Simulation summary

Compound  Symmetry  System  Theory  Calculated smallest direct gap [eV]
GaTe  -  2D slab  HSE06  2.777
TlSbI₄  Cmmm  -  PBE0@PBE  1.752
Ge₃Hf₃N₈  P6̄  (0001) in-plane biaxial strain of -1%  HSE06  2.828
PbCdSe₂  R3̄m  at 1 GPa  PBEsol  0.666